Computed values

Calculations on tetragonal Ti-Rh-Pd compound Ti4RhPd(110) in P4/mmm (t_film = 8.6 Å) with BEEF-vdW yield a mean density of states in a window of roughly ±0.2 eV centred on EF of 1.299 states/eV per atom.
With HISS, we obtain for orthorhombic Ti5Si (titanium silicide) in Cmmm a theoretical band-gap energy of 0.00 eV.